| Compound | Case | Method | Shortest bond length from Mn to the ligand's phenolic O [Å] | Longest bond length from Mn to the ligand's phenolic O [Å] | Bond distance between manganese and the hydroxyl oxygen [Å] | Shortest Mn–O(water) distance [Å] | Longest Mn–OH2 bond length [Å] |
|---|---|---|---|---|---|---|---|
| [Mn(C6H4O2)(OH)(H2O)2]− in water | distorted trigonal bipyramidal, sextet, ligand bound by 2 phenolic O; ligand, in any protonation state: catecholate | B3LYP-D4/C-PCM with no outer waters | 2.092 | 2.111 | 2.020 | 2.275 | 2.321 |